First-principles data

La6Si2BiTe3 (space group C2/m, monoclinic) / r2SCAN+rVV10 / Fermi-level DOS projected onto La 5d orbitals (per eV per La atom) 0.37 / Fermi-level DOS projected onto La 4f orbitals (per eV per La atom) 0.041 / Fermi-level DOS projected onto Si 3p orbitals (per eV per Si atom) 0.086 / Fermi-level DOS projected onto Bi 6s orbitals (per eV per Bi atom) 0.001 / Fermi-level DOS projected onto Bi 6p orbitals (per eV per Bi atom) 0.067 / Fermi-level DOS projected onto Te 5s orbitals (per eV per Te atom) 0.001
LuBi3O4Cl4 (space group Amm2, orthorhombic) / r2SCAN+rVV10 / in-plane m_e* 0.31 m_0 / conduction-band density-of-states effective mass 0.35 m_0 / effective conduction band density of states (300 K) 5.3e+18 cm⁻³ / energy distance from the lowest conduction band to the next 1.03 eV / valence-band hole effective mass 1.3 m_0 / in-plane effective mass of holes 0.90 m_0
Ca2Ni4Sn3Ge (space group P-4m2, tetragonal), tin-119 Mössbauer spectra / DFT-r2SCAN / ⟨δ⟩ relative to CaSnO3 or SnO2 1.76 mm/s
AgMnS2 (space group P63/mmc, hexagonal) / DFT-r2SCAN / Im ε_inter at ħω = 0.5 eV 21 / Im ε_inter at ħω = 0.75 eV 3.8 / Im ε_inter at ħω = 1 eV 2.7 / Im ε_inter at ħω = 1.25 eV 4.2 / Im ε_inter at ħω = 1.5 eV 4.2 / Im ε_inter at ħω = 2 eV 5.8
TlGeI3 (space group Pnma, orthorhombic) / r2SCAN+rVV10 shifted to the HSE06 gap / n_a(589 nm) 2.98 / refractive index for 589 nm light polarised parallel to the b-axis 3.07 / RI at 589 nm (along c) 3.01
Ca2Rh2Bi (space group C2/c, monoclinic) / DFT-r2SCAN / number of 4d electrons per rhodium atom in filled states 8.7 / DOS-weighted average of E − E_F over occupied Rh 4d states -1.96 eV / number of 6s electrons per bismuth atom in filled states 1.8 / DOS-weighted average of E − E_F over occupied Bi 6s states -11.60 eV / number of 6p electrons per bismuth atom in filled states 3.8 / DOS-weighted average of E − E_F over occupied Bi 6p states -3.46 eV
Y2Co3NiP4 (space group P-4m2, tetragonal) / DFT-r2SCAN / electronic density of states at the Fermi level N(E_F) 0.32 per eV per atom
Au3Sb2 (space group R-3m, rhombohedral) / DFT-r2SCAN / Bader volume averaged over Au sites 22.8 Å^3 / Bader volume averaged over Sb sites 21.9 Å^3
Y2Pd8As (space group P4/mmm) / DFT-r2SCAN / Im ε_inter at ħω = 3 eV 15 / Im ε_inter at ħω = 5 eV 8.5
ScCo2BC (space group Cmcm, orthorhombic) / DFT-r2SCAN / Fermi-level DOS projected onto Sc 3d orbitals (per eV per Sc atom) 0.44 / Fermi-level DOS projected onto Co 3d orbitals (per eV per Co atom) 0.85 / Fermi-level DOS projected onto B 2p orbitals (per eV per B atom) 0.17 / Fermi-level DOS projected onto C 2p orbitals (per eV per C atom) 0.25
MoN2F5 (space group Immm, orthorhombic) / r2SCAN+U+rVV10 shifted to the HSE06 gap / zero-frequency electronic refractive index 1.60 / high-frequency dielectric constant 2.56 / RI at 589 nm 1.67 / birefringence Δn at long wavelengths 0.219 / birefringence (λ = 589 nm) 0.261 / direct absorption onset at α = 1 μm⁻¹ 2.12 eV
YGa3 (space group R-3m, rhombohedral) / DFT-r2SCAN / electronic density of states at the Fermi level N(E_F) 0.27 per eV per atom
Pb2As3O6Cl (space group Pnma, orthorhombic) / DFT-HSE06 / calculated band-gap energy 4.56 eV
MnV2Se4 (space group C2/m, monoclinic) / DFT-r2SCAN / energy offset ΔE to the next same-spin valence band 0.10 eV
NaPuBe2H8 (space group P-3, trigonal) / DFT-r2SCAN / distance between the nearest beryllium and hydrogen atoms 1.41 angstrom / distance between the nearest sodium and hydrogen atoms 2.20 angstrom / distance between the nearest plutonium and hydrogen atoms 2.27 angstrom
EuAg5 (space group P6/mmm) / DFT-r2SCAN / color coordinate L* 90 / color coordinate a* -1 / b* value 6 / chroma C* 7
La2ZnTi3O10 (space group I-4m2, tetragonal) / DFT-r2SCAN / electric field gradient V_zz at La -3.30 ×10²¹ V/m² / EFG asymmetry parameter η at the La site 0.32 / magnitude of e²qQ/h at the La site 16.4 MHz / frequency of the uppermost La NQR line 3.49 MHz / electric field gradient V_zz at Zn 8.94 ×10²¹ V/m² / EFG asymmetry parameter η at the Zn site 0.00
Bi4As2S3 (space group P-3m1) / r2SCAN+rVV10 / number of 6s electrons per bismuth atom in filled states 1.9 / barycentre of the filled part of the Bi 6s band referenced to the valence band edge E_v -10.32 eV / number of 6p electrons per bismuth atom in filled states 2.4 / number of 4s electrons per arsenic atom in filled states 1.7 / barycentre of the filled part of the As 4s band referenced to the valence band edge E_v -10.08 eV / number of 4p electrons per arsenic atom in filled states 3.8
kagome Fe3Sn2 / DFT-r2SCAN / number of 3d electrons per iron atom in filled states 6.8 / DOS-weighted average of E − E_F over occupied Fe 3d states -2.62 eV / number of 5s electrons per tin atom in filled states 1.5 / DOS-weighted average of E − E_F over occupied Sn 5s states -7.86 eV / number of 5p electrons per tin atom in filled states 2.9 / DOS-weighted average of E − E_F over occupied Sn 5p states -3.59 eV
Sr2ScAlO5 (space group Cmc21, orthorhombic) / DFT-r2SCAN / conduction-band density-of-states effective mass 1.0 m_0 / effective conduction band density of states (300 K) 2.5e+19 cm⁻³ / energy distance from the lowest conduction band to the next 0.62 eV / valence-band hole effective mass 3.6 m_0 / density-of-states mass m_d* for holes 4.9 m_0 / valence band effective density of states N_v at 300 K 2.7e+20 cm⁻³
CrPd2Pt (space group I-4m2, tetragonal) / DFT-r2SCAN / calculated band-gap energy 0.00 eV
Cs2TlScS4 (space group Fddd, orthorhombic) / r2SCAN+rVV10 / number of 3p electrons per sulfur atom in filled states 4.8 / barycentre of the filled part of the S 3p band referenced to the valence band edge E_v -1.08 eV
CoNi5Pd12 (space group Cmmm, orthorhombic) / DFT-r2SCAN / magnetic moment on the cobalt atom 2.34 μB
MgAl3 (space group P63/mmc, hexagonal) / DFT-r2SCAN / electronic density of states at the Fermi level N(E_F) 0.39 per eV per atom